Computed values

Compound; Space group; System; Method; Remark; Result
monoclinic Hf0.5Zr0.5O2 (P21/c) alloyed with Ge and Ce at 3.12% and 3.12% of the metal sites, respectively; -; stress-free, one quasi-random Hf15Zr15GeCeO64 cell; DFT-r2SCAN; not checked against measurements; energy referenced to the polar Pca21 structure -45.0 meV per formula unit
a-Hf2Si2O5N2; -; reaction Si-N + HCl → Si-Cl + H-N of one molecule with one Si-N bond, lowest found in a search over such bonds; r2SCAN+rVV10; "this method missed its lab check on reaction energies; a learned potential made the glass; the search is unsure in glasses with a metal"; reaction energy relative to the gas-phase molecule and the pristine glass (negative = exothermic) -1.18 eV
amorphous Al2O3 film on amorphous In3GaZn2O8; -; "Ga atom (bonded to 5 O at 1.84 to 2.11 Å; 3.0 Å from the defect's centre; at the interface) at an O vacancy with added N (charge +3; spin moment 2 μB; 1.1 Å into the amorphous In3GaZn2O8 from the interface) in a stack"; PBEsol ΔSCF on HSE06 geometries; "atoms' shifts narrowly missed their lab check; one small model of the interface; includes a wider rearrangement of the stack; atoms move off their sites"; "initial-state part of the defect-induced Ga 2p BE shift (same atom, with vs. without the defect) 0.66 eV; ΔEB^final(Ga 2p), screening term only, vs. the same atom without the defect 0.03 eV"
a single Al adatom on Ag(100); -; -; RPBE; the same calculation in r2SCAN+rVV10 missed its lab check on barriers; "Ed (hopping, easiest direction) 0.530 eV; activation barrier for atomic exchange between the adatom and the surface layer 0.212 eV"
O2 dissociation (O2* → 2 O*) on Ru(0001) with 9.8 preadsorbed CO per nm²; -; 1.02 nm² cell; RPBE//rev-vdW-DF2; -; "forward activation barrier from the adsorbed reactant 0.13 eV; reverse barrier referenced to the products adsorbed separately 3.28 eV"
beta-gallium oxide; C2/m; Ta_{Ga} center, charge +1, spin 1/2, on the Ga site with 6 O at a mean 2.00 Å, about Cs symmetry, nucleus: Ta with 6 O at 1.97 to 2.14 Å, part of the defect and with the most spin; DFT-HSE06; sensitive to the k-mesh; "spin density integrated over the atom's Voronoi cell 0.724 electrons; Ns↑ − Ns↓ in the atom's PAW sphere 0.152 electrons; Np↑ − Np↓ in the atom's PAW sphere 0.001 electrons; d-orbital spin population in the atom's PAW sphere 0.713 electrons; f-projected spin magnetization within the atom's PAW sphere 0.001 electrons"
elementary step Ru(CO)5* → Ru(CO)4* + CO* over the Al termination of RuAl(100) in the presence of preadsorbed hydrogen (16.1 atoms/nm²); -; 1.61 nm² cell; harmonic transition-state theory on optB88-vdW//rev-vdW-DF2; "the same calculation in rev-vdW-DF2 missed its lab check on clean surfaces' barriers; any barrier to entering the layer is left out; may be too fast, as any rise to the separated fragments isn't counted"; decadic logarithm of the reactive sticking coefficient at 300 °C in the absence of blocking by the layer 0.0
monoclinic hafnium oxide; -; Mg_{Hf}–W_{Hf}, in its lowest form at each charge; DFT-HSE06; "the supercell may bias an open shell's anisotropy; not checked against measurements"; "strain derivative of the defect formation energy, dE_f/dε, for biaxial tension in the (001) plane, q = -1, EF at the VBM 75 meV/%; strain sensitivity of the charged-state formation energy at the VBM, q = -1, uniaxial tensile stress along [100], signed per unit tensile strain -8 meV/%"
zinc-blende GeSi; -; Co_{Ge} center, ordered model, neutral, 1 unpaired electron, 1e20 defects/cm³; r2SCAN + T-matrix and Boltzmann transport; "this method missed its lab check; leaves out scattering by the defect's spin or reorientation; rough, as its electronic state depends on the k-points; the real, disordered material conducts heat much less well"; "average phonon-defect scattering rate at 0.5 THz 0.24 ns⁻¹; average phonon-defect scattering rate at 1 THz 6.4 ns⁻¹; average phonon-defect scattering rate at 1.5 THz 120 ns⁻¹; average phonon-defect scattering rate at 2 THz 200 ns⁻¹; average phonon-defect scattering rate at 3 THz 62 ns⁻¹; average phonon-defect scattering rate at 4 THz 68 ns⁻¹"
solid Re(C8H7)(CO)3 (C8H7 has SMILES C1=Cc2ccc[c-]2C1); -; molecular crystal, space group P-1, 2 formula units per primitive cell; rev-vdW-DF2; -; "average Re-C bond distance 2.175 angstrom; shortest intermolecular d(H···H) 2.15 angstrom; shortest intermolecular O···H distance 2.47 angstrom; shortest intermolecular C···H distance 2.75 angstrom; shortest intermolecular Re···O distance 4.12 angstrom"
GaAl3P4; P-43m; Pd on Ga's site, an ordered alloy; DFT-HSE06; less sure for a partly filled d or f shell; "(+1/0) defect level above the top of the valence band 0.39 eV; donor ionization energy (+1/0) 1.91 eV; acceptor ionization energy (0/−1) 1.03 eV; (0/−1) defect level below the bottom of the conduction band 1.28 eV; (−1/−2) defect level above the top of the valence band 1.83 eV; (−1/−2) defect level below the bottom of the conduction band 0.48 eV"
Se at the Σ5 symmetric tilt grain boundary with [001] tilt axis and (210) GB plane in bcc Mo; -; substituting on the most open Mo site, one solute atom per 0.89 nm²; DFT-r2SCAN; this method missed its lab check; solute binding energy relative to a substitutional site in bulk Mo, negative if bound -0.68 eV
alpha-quartz SiO2; P3221; Au on Si's site, in its lowest form at each charge; DFT-HSE06; "depends on the cell's size; it may have changed its form; not checked against measurements"; change in defect formation energy at -2% biaxial strain in the (001) plane for charge state -1, with the Fermi level at the VBM 229 meV
H-covered Si(111); -; reaction GeCl2(g) + H* → GeHCl2* (insertion in a surface bond) at a surface Si atom, 1.15 nm² cell; transition-state theory on ωB97M-V//r2SCAN+rVV10; not checked against measurements; "base-10 logarithm of the per-site rate (s⁻¹, per free site) of barrier crossing from the gas at 1 Torr and 400 °C -5.6; base-10 logarithm of the per-site rate (s⁻¹, per free site) of barrier crossing from the gas at 1 Torr and 600 °C -4.0; base-10 logarithm of the per-site rate (s⁻¹, per free site) of barrier crossing from the gas at 1 Torr and 800 °C -2.9; base-10 logarithm of the per-site rate (s⁻¹, per free site) of barrier crossing from the gas at 1 Torr and 1000 °C -2.1; log k (base 10, s⁻¹) referenced to the adsorbed state, T = 400 °C 3.1; log k (base 10, s⁻¹) referenced to the adsorbed state, T = 600 °C 5.1"
bare Ge(100) p(2×2) surface with tilted dimers; -; "C atom (bonded to 3 H and C; one of 4 alike) of intact adsorbed SiH3(NiPr2), coverage 0.78 per nm²"; HSE06 ΔSCF on r2SCAN+rVV10 geometries; its lab check passed, but had no case like this; binding energy Eb of the carbon 1s level with respect to the vacuum level of the surface without adsorbates (calibrated to one measured line) 290.07 eV
Co at the Σ3 (112)[1-10] symmetric tilt grain boundary in fcc Rh; -; substituting for Rh 0.5 Å from the boundary plane, one solute atom per 0.71 nm²; DFT-r2SCAN; this method missed its lab check; solute binding energy relative to a substitutional site in bulk Rh, negative if bound 0.02 eV
proton dissociation step [Sc(H2PO4)(H2O)5]^2+ <=> [Sc(HPO4)(H2O)5]^+ + H^+ in water; -; ligand, in any protonation state: phosphate; PBE0-D3(BJ)/SMD//B3LYP-D4 with 12 explicit outer waters; "the same calculation in ωB97M-V/SMD missed its lab check; the method's mean absolute error on like measurements is 2.2 log units"; ionisation constant pKa at 25 °C 2.4
third intermediate in the aqueous cleavage of the Si-O bond of Si(OSiH3)3-OH (a cluster model of SiO2) by water (helped by H2PO4⁻); -; "3 further explicit waters, etchant at 1 mol/L, associative path; at this point: adduct"; B3LYP-D4/C-PCM; -; Si–O(leaving group) distance 1.917 angstrom
amorphous In2O3; -; O atom (bonded to 3 In at 2.07 to 2.16 Å), defect-free, quenched sample 7; HSE06 on r2SCAN geometries; "such values missed their lab check; a learned potential made the glass"; ¹⁷O quadrupole coupling C_Q (eQV_zz/h) 5.29 MHz
reaction Cu(P(CH3)3)(acac)* → Cu(P(CH3)3)* + acac* on Al/Cu-terminated θ-CuAl2(101); -; acac: acetylacetonate; harmonic transition-state theory on RPBE//rev-vdW-DF2; no saddle, as the path falls straight to the products; "log10 kf(200 °C) in s⁻¹ 10.0; log10 kf(300 °C) in s⁻¹ 10.4; log10 kf(400 °C) in s⁻¹ 10.6; log10 of the reverse reaction rate per site in s⁻¹ at unit coverages and 300 °C -0.4; reactive sticking coefficient at 300 °C (log10) -1.2"
nitrogen substituting for oxygen near the interface of amorphous HfO2 on amorphous InGaZn4O7; -; 2.8 Å into the amorphous HfO2 from interface 2, at a site bonded to 3 Hf + 1 Zn; DFT-r2SCAN; "one site in one model; a metastable level in HSE06; includes a wider rearrangement of the stack; not converged with the cell's size; the same calculation in HSE06 missed its lab check"; "+5/+4 CTL referenced to the VBM of amorphous InGaZn4O7 1.09 eV; +4/+3 CTL referenced to the VBM of amorphous InGaZn4O7 1.08 eV"
gas-phase ligand exchange Ni(tmeda)Cl2 + AlI3 → Ni(tmeda)ClI + AlClI2; -; tmeda: tetramethylethylenediamine; ωB97X-D3(BJ); -; "newly formed Ni–I bond distance in product 1 2.52 angstrom; MBO(Ni–I) for the new bond in the first product 0.90; Ni Hirshfeld charge (first product) 0.24 e"
NiAl; Pm-3m; randomly placed Cu atoms on Ni sites, 6.1 per 100 lattice sites, or 12% of the Ni sites; DFT-PBEsol; -; "typical dNN(Cu–Cu) 3.65 angstrom; typical shortest Cu–Ni distance for each Cu atom 2.84 angstrom; typical shortest Cu–Al distance for each Cu atom 2.50 angstrom; typical dNN(Ni–Ni) 2.85 angstrom; typical shortest Ni–Al distance for each Ni atom 2.47 angstrom; typical dNN(Al–Al) 2.83 angstrom"
a-In-Ga-O (cation ratio In:Ga = 2:1); -; "Ga atom (neighbours O at 1.82, 1.82, 1.85 and 1.95 Å; nearest metal In at 3.04 Å; 3.04 Å from the defect) at interstitial H (charge +1; as a hydroxyl; nearest metals In at 2.5 Å, In at 2.5 Å, In at 2.6 Å, In at 2.9 Å and Ga at 3.0 Å)"; DFT-r2SCAN; "such values missed their lab check; a learned potential made the glass"; "C_Q(⁷¹Ga) -25.6 MHz; ηQ 0.72"
perovskite SrZrO3/BaZrO3 (111) superlattice; -; 2 and 2 cation planes in turn, stress-free, space group P-1, pseudocubic axes a ≤ b ≤ c, single domain at 0 K and fixed strain; r2SCAN+rVV10 with PBEsol's Born charges and ε∞; not checked against measurements; "lowest principal value of the static dielectric constant κ 33.5; intermediate principal static relative permittivity 37.2; maximum principal static relative permittivity 60.2"
hydroxylated monoclinic ZrO2(-111), with 2.3 terminal OH, 2.3 bridging OH and 2.3 H2O per nm²; -; reaction O-H* + ZnEt2 → O-ZnEt* + C2H6 (first ligand exchange), 1.33 nm² cell; r2SCAN+rVV10; not checked against measurements; "adsorption energy of the reactant before it reacts (negative values mean binding) -1.08 eV; E(separated products, best site found) − E(separated reactants) -1.99 eV"
Hf0.5Zr0.5O2 + 6.25 at.% Mg + 12.5 at.% Nb (cation basis), orthorhombic Pbca, antipolar; -; stress-free, one quasi-random Hf13Zr13Nb4Mg2O64 cell; r2SCAN+rVV10; not checked against measurements; "shortest axis of the pseudocubic unit cell 4.985 angstrom; middle pseudocubic lattice parameter 5.046 angstrom; maximum pseudocubic lattice parameter 5.216 angstrom"
2H-WSe2; P63/mmc; Cl on Se's site next to interstitial H, 2H polytype, at the measured lattice, charge 0, Cs symmetry, local vibrational mode: the 2nd highest of 3, a bend or wag of H across its bonds to W and Cl; DFT-HSE06; -; harmonic vibrational wavenumber 787 1/cm
amorphous Ga-Zn oxide (Ga:Zn = 1:5); -; "O atom (bonded to 4 Zn; 3.31 Å from the defect) at an O vacancy (charge 0; the missing O was bonded to 4 Zn; nearest metals Zn at 1.5 Å, Zn at 1.5 Å, Zn at 1.9 Å, Zn at 2.4 Å and Zn at 3.4 Å)"; HSE06 on r2SCAN geometries; "such values missed their lab check; a learned potential made the glass"; ¹⁷O quadrupole coupling C_Q (eQV_zz/h) 2.42 MHz
BSG oxide with a 4:15 B-to-Si atomic ratio (simulation cell Si30B8O72); -; reaction B-O + H2 → B-H + H-O of one molecule with one B-O bond, at one 1.36 Å bond picked as typical, with the attacked B bonded to 3 O, and the leaving O to 1 B and 1 Si at an angle of 149° to the bond; r2SCAN+rVV10; "this method missed its lab check on reaction energies; the glass is a bond-switching model"; reaction energy relative to the gas-phase molecule and the pristine glass (negative = exothermic) 0.97 eV
clean Co(0001); -; "surface Co atom (bonded to 9 Co, and to W of the adsorbate; 0.1 Å below the adsorbate-free surface's top heavy atom) beside the adsorbed product of the step WF6 → WF5* + F*, coverage 1.19 per nm²"; RPBE ΔSCF on r2SCAN+rVV10 geometries; "its lab check passed, but had no case like this; its calibration, in a metal, may not carry over; the product may have lower forms; about the mean of a spin-split line"; binding energy of the Co 2p3/2 photoemission line (zero at the Fermi level, calibrated using one measured line) 778.60 eV
near-interface V_S, amorphous HfO2 on 1L MoS2; -; 1.5 Å into the monolayer MoS2 from interface 1, total charge +2, reaction: H in the S vacancy + H on a nearby anion → the vacancy + H2; r2SCAN+rVV10; "one path at one site in one model; the H2 is bound to the site; not checked against measurements"; "forward reaction barrier 0.31 eV; reverse barrier 0.10 eV; ΔE_rxn 0.21 eV"